Computed values

formula & case & theory & remark & result \\
\hline
Re_2 on bare Ge(100)-p(2×2) featuring buckled surface dimers, no passivation & putative ground state, reactive adsorption included & r2SCAN+rVV10 & an atom lies within the surface; the lowest form lies wholly beneath the top layer; it reacts with the surface, and a lower structure may well be missing & shortest Re-Re distance within the cluster 2.39 Å; shortest distance to a surface Ge atom 2.40 Å; net Bader charge on the cluster -0.11 e; net Hirshfeld spin moment on the cluster 0.0 μB; adhesion energy against the free cluster frozen in this shape (positive if bound) 10.23 eV \\
a 6-atom Re cluster on Ta(110) & lowest heaped or upright form & r2SCAN+rVV10 & - & shortest Re-Re distance within the cluster 2.38 Å; shortest distance to a surface Ta atom 2.44 Å; net Bader charge on the cluster -3.12 e; net Hirshfeld spin moment on the cluster 0.0 μB; adhesion energy against the free cluster frozen in this shape (positive if bound) 24.65 eV \\